compound; symmetry; system; theory; calculated band gap [eV]; observed
GeSiO4; P21; -; HSE06@PBE; 6.1; -
open-framework Si (Si24); Cmcm; -; HSE03; 0.9; band gap 1.3 eV (Si24, orthorhombic, direct, approximate value)
KCuO; F-43m; -; DFT (PBEsol); 0.0; -
NaPO3; R-3c; ε_biax = -1.5% in the (0001) plane; RPBE; 3.8; -
TlBiS2; R-3m; external pressure of 2 GPa; PBE0@PBE; 1.2; TlBiS2 (R-3m) at ambient pressure: band gap 0.4 eV
WMo2N3; P-6m2; -3% uniaxial strain along [0001]; DFT-LDA; 0.0; -
In2Ga6Se5S3; P3m1; ε_biax = -0.75% in the (0001) plane; PBE+D3(BJ); 0.8; -
anatase-type SnO2; I41/amd; -4.5% biaxial strain in the (100) plane; GW (G₀W₀@PBE); 3.9; unstrained SnO2 (phase not stated): band gap 3.5 eV (before swift heavy ion irradiation)
CO2; P42/mnm; external pressure of 9 GPa; optB88-vdW; 1.3; -
SnS2; Fd-3m; +0.75% biaxial strain in the (001) plane; DFT (PBE); 1.2; unstrained SnS2 (2H, P-3m1): band gap 2.2 eV (indirect)
Cd4SSeTe2; P3m1; P3m1 order with 30% unlike pairs; WC; 0.0; -
InGaSb2; P3m1; at 6 GPa; RPBE; 0.0; Ga0.5In0.5Sb (alloy, F-43m) at ambient pressure: band gap 0.43 eV
BaPbZr2O6; Pmm2; -; HSE06@PBE; 4.9; -
Cd6SSe3Te2; P3m1; -; HSEsol; 0.8; -
SrSnS3; R3m; external pressure of 3 GPa; GW (G₀W₀@PBEsol); 0.6; -
Si2GeO6; C222; -; DFT-LDA; 4.3; -
MgTaNbO6; P-421m; -; r2SCAN meta-GGA; 2.9; -
SnSiCO6; P2; -; DFT (PBEsol); 2.5; -
Ga2SeS; -; two-dimensional structure; r2SCAN meta-GGA; 2.5; -
Sn2SiGeO8; Pmmm; ε_biax = +0.5% in the (001) plane; HSE06@PBE; 2.8; -
GeBi4Te7; P-3m1; -; HSE06@PBE; 0.7; band gap 0.21 eV (electrical resistivity)
IrPt3Ge2Si2; Pm; -; DFT (PBE); 0.0; -
SnSiO4; I-4; ε_biax = -0.5% in the (110) plane; HSE06@PBE; 5.1; -
zinc blende HgSe; -; external pressure of 0.5 GPa; DFT (PBE); 0.0; HgSe (F-43m) at ambient pressure: band gap 0.0 eV (zero-gap material)